Simulation summary

Au1 Ge3 La2 Ni4 (space group P-4m2, tetragonal) / DFT-r2SCAN / mean Bader atomic volume of lanthanum: 20.6 Å3 / mean Bader atomic volume of nickel: 14.5 Å3 / mean Bader atomic volume of gold: 21.1 Å3 / mean Bader atomic volume of germanium: 18.3 Å3
Co1 Mg6 Ni1 O8 (space group P4/mmm, tetragonal) / r2SCAN+U / modulus of the cobalt nuclear quadrupole coupling e²Qq/h: 110 MHz / highest ν_NQR(Co): 23.5 MHz
SrCe2Se2F4 (space group I4/mmm) / DFT-r2SCAN / electron effective mass m*: 5.60 m₀
Ge1 In1 N2 Sc4 (space group P-6m2, hexagonal) / DFT-r2SCAN / DOS at the Fermi level: 0.42 per eV per atom
Ca4 Ge1 I4 (space group C2/m, monoclinic) / r2SCAN+rVV10 / number of electrons in occupied 4s states per Ge atom: 1.7 / Ge 4s-band center vs. VBM (occupied states): -7.34 eV / number of electrons in occupied 4p states per Ge atom: 4.6 / Ge 4p-band center vs. VBM (occupied states): -0.85 eV / number of electrons in occupied 5p states per I atom: 5.7 / I 5p-band center vs. VBM (occupied states): -4.44 eV
Br6 K1 Na1 Tc1 (space group P-31c, trigonal) / r2SCAN+rVV10 / ΔH_f: -1.15 eV atom⁻¹
I1 Nb2 Te6 (space group P2_1/c, monoclinic) / DFT-HSE06 / calculated direct gap E_g^dir: 1.03 eV / calculated fundamental gap including spin–orbit effects: 0.93 eV / calculated direct band gap with SOC: 0.93 eV
Er(SO4)(OH) (space group P21/c) / DFT-r2SCAN / stiffness matrix element C44: 43.0 GPa / stiffness matrix element C55: 37.9 GPa / stiffness matrix element C66: 55.4 GPa / stiffness matrix element C15: -5.2 GPa / stiffness matrix element C25: 2.9 GPa / stiffness matrix element C35: 0.2 GPa
ordered Ti2Ga2.5Al0.5 (space group P4/m, tetragonal) / DFT-r2SCAN / principal EFG component V_zz at the Ti site: 2.52 ×10²¹ V/m² / quadrupole asymmetry parameter for titanium: 0.98 / modulus of the titanium nuclear quadrupole coupling e²Qq/h: 15.1 MHz / highest ν_NQR(Ti): 2.90 MHz / principal EFG component V_zz at the Al site: 3.06 ×10²¹ V/m² / quadrupole asymmetry parameter for aluminum: 0.00
Bi3 O5 (space group C2/m, monoclinic) / DFT-r2SCAN / free-carrier plasma frequency: 2.29 eV / root-mean-square Fermi velocity: 5.90 ×10⁵ m/s / ρ_0λ product: 57.2 ×10⁻¹⁶ Ω m² / ħω_p,min: 0.25 eV / maximum Drude plasma frequency: 3.81 eV / resistivity × MFP along the best axis: 20.7 ×10⁻¹⁶ Ω m²
Cl8 Li2 Pb3 (space group C2/m, monoclinic) / r2SCAN+rVV10 / ΔH_f: -1.58 eV atom⁻¹
C11H8AgN5O3 (space group P-1, triclinic) / r2SCAN+rVV10 shifted to the HSE06 gap / direct-transition absorption onset at α = 1 × 10⁴ cm⁻¹: 3.45 eV / calculated onset energy in excess of the band gap E_g: 0.04 eV / direct-transition absorption onset at α = 10 × 10⁴ cm⁻¹: 4.18 eV / direct optical absorption coefficient α at λ = 589 nm: 0.00 per μm / ideal PCE at 0.5 μm absorber thickness (direct transitions only): 1.3 %
Hf2 N3 Y1 (space group Immm, orthorhombic) / DFT-r2SCAN / number of electrons in occupied 4d states per Y atom: 1.7 / occupied Y 4d band centre relative to E_F: -4.36 eV / number of electrons in occupied 5d states per Hf atom: 2.3 / occupied Hf 5d band centre relative to E_F: -4.55 eV / number of electrons in occupied 2p states per N atom: 4.1 / occupied N 2p band centre relative to E_F: -5.18 eV
Au1 Co2 Ta2 (space group P4/mbm, tetragonal) / DFT-r2SCAN / ⟨q_Bader⟩(Ta): 1.30 e / ⟨q_Bader⟩(Co): -0.83 e / ⟨q_Bader⟩(Au): -0.94 e
TaNb3In (space group C2/m) / DFT-r2SCAN / smallest niobium–niobium separation d_min: 2.73 Å / minimum tantalum–niobium bond distance d_min: 2.74 Å / smallest indium–indium separation d_min: 2.88 Å
Ca3 Rh3 Zn1 (space group Cmcm, orthorhombic) / DFT-r2SCAN / minimum rhodium–zinc bond distance d_min: 2.53 Å / smallest rhodium–rhodium separation d_min: 2.55 Å / minimum calcium–rhodium bond distance d_min: 2.95 Å
ordered BaZn2Sn1.5Ge0.5 (space group P-4m2, tetragonal) / DFT-r2SCAN / principal EFG component V_zz at the Ba site: 3.17 ×10²¹ V/m² / quadrupole asymmetry parameter for barium: 0.14 / modulus of the barium nuclear quadrupole coupling e²Qq/h: 18.1 MHz / highest ν_NQR(Ba): 9.07 MHz / principal EFG component V_zz at the Ge site: -14.2 ×10²¹ V/m² / quadrupole asymmetry parameter for germanium: 0.00
Ba1 Se3 Si1 (space group P2_1/c, monoclinic) / r2SCAN+rVV10 shifted to the HSE06 gap / refractive index extrapolated to infinite wavelength: 2.18 / high-frequency dielectric constant ε_∞: 4.75 / refractive index n (λ = 589 nm): 2.29 / optical birefringence (λ → ∞): 0.126 / optical birefringence at 589 nm: 0.153 / Abbe number: 15
BaAgAuGa2 (space group Imm2) / DFT-r2SCAN / width of the hyperbolic region: 0.00 eV / average imaginary part of the interband relative permittivity (800–2500 nm): 30
C22H28MnN4O6 (space group P-1, triclinic) / r2SCAN+rVV10 / stiffness matrix element C45: 2.1 GPa / stiffness matrix element C46: -1.1 GPa / stiffness matrix element C56: 0.1 GPa
Mo1 Sb2 V5 (space group P-4m2, tetragonal) / DFT-r2SCAN / shear modulus: 98.9 GPa / Young's modulus (Y): 254 GPa / Poisson ratio: 0.28 / mass density: 8.21 g/cm^3 / K: 196 GPa / universal elastic anisotropy index: 0.22
C17H14BrNO4 (space group P-1, triclinic) / r2SCAN+rVV10 shifted to the HSE06 gap / refractive index extrapolated to infinite wavelength: 1.83 / high-frequency dielectric constant ε_∞: 3.36 / refractive index n (λ = 589 nm): 1.90 / optical birefringence (λ → ∞): 0.268 / optical birefringence at 589 nm: 0.312 / Abbe number: 17
MgZr5Al3 (space group P63/mcm) / DFT-r2SCAN / number of electrons in occupied 4d states per Zr atom: 3.2 / occupied Zr 4d band centre relative to E_F: -1.42 eV / number of electrons in occupied 3p states per Al atom: 2.4 / occupied Al 3p band centre relative to E_F: -2.00 eV
Cs2 Hg1 O4 Pb1 (space group C2, monoclinic) / r2SCAN with spin–orbit coupling / valence-band spin-splitting energy: 39 meV / CB spin splitting: 0.00 meV / conduction band spin splitting parameter α_c: 0.09 eV Å
Ca2Pd3AlSi4 (space group P-4m2) / DFT-r2SCAN / number of electrons in occupied 4d states per Pd atom: 9.3 / occupied Pd 4d band centre relative to E_F: -4.12 eV / number of electrons in occupied 3p states per Al atom: 2.3 / occupied Al 3p band centre relative to E_F: -4.27 eV / number of electrons in occupied 3p states per Si atom: 3.1 / occupied Si 3p band centre relative to E_F: -3.32 eV
Am1 O6 Rh1 Sr3 (space group R-3c, rhombohedral) / DFT-r2SCAN / mean Bader atomic volume of strontium: 16.2 Å3 / mean Bader atomic volume of rhodium: 11.5 Å3 / mean Bader atomic volume of americium: 18.6 Å3 / mean Bader atomic volume of oxygen: 13.6 Å3
Cs3NaPt2(CN)8·3H2O (space group C2/c, monoclinic) / r2SCAN+rVV10 / ΔE(VB1–VB2): 0.00 eV
K2LaCeS4 (space group P2/m) / DFT-HSE06 / calculated E_g: 3.01 eV
C2 N2 S2 Sr1 (space group C2/c, monoclinic) / GW (G0W0 from r2SCAN) / calculated direct gap E_g^dir: 6.67 eV / VBM quasiparticle weight Z: 0.79 / renormalisation factor Z at the conduction-band minimum: 0.82 / calculated fundamental gap including spin–orbit effects: 6.59 eV / calculated direct band gap with SOC: 6.67 eV
Ce1 Rb3 S6 Sc2 (space group C2/m, monoclinic) / r2SCAN+rVV10 / electron effective mass for density of states calculations: 1.0 m₀ / N_c at 300 K: 2.7e+19 per cm³ / energy of the next same-spin conduction band above the lowest conduction band: 0.22 eV / energy of the opposite-spin conduction band minimum above the CBM: 0.05 eV / hole density-of-states effective mass: 21 m₀ / effective density of states in the valence band at 300 K: 2.4e+21 per cm³
Ag1 La2 Y1 (space group P4mm, tetragonal) / DFT-r2SCAN / number of electrons per f.u. not assigned to any atom: 0.04
BaAu2Bi2 (space group I4/mmm) / r2SCAN+rVV10 / DOS at E_F with SOC: 0.43 per eV per atom